First-principles data

- CsMgAgO₂ in Cmme: PBEsol cell volume per atom 19 A^3/atom